Simulation summary

[r2SCAN] MgCd5S6 in Cm: maximum phonon frequency at Γ (simulation cell) = 336.2 cm^-1, enthalpy of mixing ΔH_mix from the F-43m end members CdS and MgS = 0.459 meV per atom
[MACE-MPA-0 (machine-learned potential)] ZrCu2Ge2 in Fmmm: maximum phonon frequency at Γ (simulation cell) = 296.6 cm^-1
[HSE06] Sn3GeS8 in P1: maximum phonon frequency at Γ (simulation cell) = 424.6 cm^-1, enthalpy of mixing ΔH_mix from the P21 end members SnS2 and GeS2 = -5.715 meV per atom
[HSE06+D3] ZrMoWO8 in P3m1: maximum phonon frequency at Γ (simulation cell) = 1065 cm^-1
[HSE06] Na2CdSnS3Se in Cm: maximum phonon frequency at Γ (simulation cell) = 344.2 cm^-1
[r2SCAN] Rb2KNaPt2C4 in Cm: maximum phonon frequency at Γ (simulation cell) = 1839 cm^-1, enthalpy of mixing ΔH_mix from the P3m1 end members RbKPtC2 and RbNaPtC2 = -0.679 meV per atom
[PBEsol] Ba2SeH2 in Fmmm: maximum phonon frequency at Γ (simulation cell) = 878.6 cm^-1
[r²SCAN+D3(BJ)-ATM] Na2H2Cl3F in Pm: maximum phonon frequency at Γ (simulation cell) = 2597 cm^-1
[SevenNet-l3i5 (machine-learned potential)] L10 IrMn in P4/mmm, +2.25% uniaxial strain along [001], other dimensions held: maximum phonon frequency at Γ (simulation cell) = 178.8 cm^-1, elastic strain energy = 6.054 meV per atom, uniaxial stress (+ tensile, − compressive) = 6.327 GPa
[r2SCAN] CuAgHgGeS4 in I-4: maximum phonon frequency at Γ (simulation cell) = 365.6 cm^-1, enthalpy of mixing ΔH_mix from the I-42m end members Cu2HgGeS4 and Ag2HgGeS4 = 0.641 meV per atom
[r2SCAN] K2Ca2IBr5 in P1: maximum phonon frequency at Γ (simulation cell) = 212.7 cm^-1, enthalpy of mixing ΔH_mix from the R-3 end members KCaBr3 and KCaI3 = 3.514 meV per atom
[r2SCAN] BeZn3Se4 in P-43m: maximum phonon frequency at Γ (simulation cell) = 446.3 cm^-1, enthalpy of mixing ΔH_mix from the F-43m end members ZnSe and BeSe = 16.68 meV per atom
[EAM (force field)] TiAg in P4/mmm: maximum phonon frequency at Γ (simulation cell) = 257.0 cm^-1
[r2SCAN] Cd3S2Te in I-4m2: maximum phonon frequency at Γ (simulation cell) = 275.4 cm^-1
[r²SCAN+D3(BJ)] 1T-ZrSe2: maximum phonon frequency at Γ (simulation cell) = 260.5 cm^-1
[r2SCAN] Zn2Ga2Sn2BiSb5 in C2: maximum phonon frequency at Γ (simulation cell) = 208.2 cm^-1, enthalpy of mixing ΔH_mix from the Imm2 end members ZnGaSnSb3 and ZnGaSnBi3 = 0.156 meV per atom